compound, symmetry, theory, remark, energy of mixing from Cr3Pd2 and Fe3Pd2 in the I4/mmm structure [meV/atom]
Pd₄Fe₅Cr, "Cmmm, orthorhombic", PBEsol, doubtful: the cell and its end members may not have kept one structure, 15.00